MACE-MPA-0+D3(BJ) (machine-learned potential) gives Bi substituting for Te in Cd3SSeTe (Cc) (1 in 6) a substitution energy of 1.40 eV.
PET-MAD-S 1.6 (machine-learned potential) predicts that the Zn(Mg) defect in Al1 Cu1 Mg2 Se4 (I-42m, no. 121) (substituted fraction x = 1/8) has a substitution energy of 1.20 eV.
MACE-MPA-0 (machine-learned potential) gives the O(N) defect in Mg1 N1 Sr3 (Pm-3m, no. 221) (substituted fraction x = 1/8) a substitution energy of -3.95 eV.
r2SCAN+rVV10 predicts that the Co(Ni) defect in Ni1 Pt2 Zn1 (P4/mmm, no. 123) (substituted fraction x = 1/8) (remark: doubtful: it includes the strain energy of another functional's geometry) has a substitution energy of -0.67 eV.
r2SCAN+SOC gives the C(N) defect in ordered Sc1.5In0.5N (P6_3/mmc, no. 194) (substituted fraction x = 1/12) a substitution energy of 2.53 eV.
TM predicts that the In(Au) defect in Au1 Pd2 Pt1 (C2/m, no. 12) (substituted fraction x = 1/9) (remark: doubtful: it includes the strain energy of another functional's geometry) has a substitution energy of -1.41 eV.
r2SCAN+SOC predicts that the B(N) defect in Hf3 N1 Zn3 (Fd-3m, no. 227) (substituted fraction x = 1/4) (remark: doubtful: it includes the strain energy of another functional's geometry) has a substitution energy of 2.73 eV.
BLYP gives Sn substituting for Cr (next to 2 Cr and 6 V) in V3Cr3Mn2 (Pmmm) (1 in 12) (remark: doubtful: it includes the strain energy of another functional's geometry) a substitution energy of 2.07 eV.
HSE06 hybrid DFT predicts that the S(O) defect (2-fold site) in Al5 N3 O3 (Pmm2, no. 25) (substituted fraction x = 1/12) (remark: doubtful: it includes the strain energy of another functional's geometry) has a substitution energy of 3.33 eV.
DFT (PBEsol) gives the Cl(S) defect (site 2 of 3) in Cu1 Ge1 La3 S7 (P6_3, no. 173) (substituted fraction x = 1/14) a substitution energy of 0.60 eV.
HSE06 hybrid DFT predicts that Pt substituting for Ti in ramsdellite TiO2 (Pnma) (1 in 8) has a substitution energy of 8.35 eV.
DFT (PBEsol) predicts that Sb substituting for Te in SnTe2 (Pa-3) (1 in 16) has a substitution energy of 0.04 eV.
HSE06 hybrid DFT gives the Hf(Y) defect in Sn9 Sr1 Y2 (P4/mmm, no. 123) (substituted fraction x = 1/4) (remark: doubtful: it includes the strain energy of another functional's geometry) a substitution energy of 2.06 eV.
DFT (PBEsol) gives the Bi(Sn) defect (site 5 of 5) in Ge3 Si4 Sn5 (Pm, no. 6) (substituted fraction x = 1/10) a substitution energy of 0.67 eV.
DFT-LDA predicts that the In(Hf) defect in orthorhombic SrHfO3 (Pnma, no. 62) (substituted fraction x = 1/8) (remark: doubtful: it includes the strain energy of another functional's geometry) has a substitution energy of 8.58 eV.
TM predicts that the Ta(V) defect (site 1 of 3) in Ni1 V5 (C2/m, no. 12) (substituted fraction x = 1/20) (remark: doubtful: it includes the strain energy of another functional's geometry) has a substitution energy of 0.22 eV.